{"formula": "CoSi2(111) without adsorbates, its outer trilayer consisting of one Co plane between two Si planes", "case": "surface Si atom (bonded to 3 Co, and to N of the adsorbate; 0.1 Å above the adsorbate-free surface's top heavy atom) beside intact adsorbed SiH3(NMe2), areal coverage of 0.91 per square nanometer", "xc": "r2SCAN+rVV10", "remark": "at best metastable, as a reacted form is lower", "shortest Si–Co bond length [Å]": 2.29, "maximum Si–Co bond length [Å]": 2.30, "length of the Si-N bond to the adsorbed species [Å]": 2.01}